We ran HSE06 ΔSCF on r²SCAN geometries on a Ga atom (neighbours O at 1.81, 1.84, 1.85 and 1.94 Å; nearest metal Zn at 2.93 Å) in low-density amorphous InGaZnO4 (5.24 g/cm³) (defect-free, quenched sample 7) (remark: not checked against measurements; a learned potential made the glass) and found that its core-electron binding energy shift ΔCEBE of Ga 2p from the Ga mean in the defect-free film is 0.06 eV.

When BCl3 adsorbed on amorphous SiO2 with 4.1 OH/nm² (1.45 nm² cell, gas at 10 Pa) is calculated with transition-state theory on optB88-vdW//r²SCAN+rVV10 (remark: not checked against measurements; one patch of a glass that a learned potential made; the slab has a lower form), the common logarithm of the fraction of sites occupied by the intact molecule at equilibrium at 250 °C, disregarding reactions is -6.0.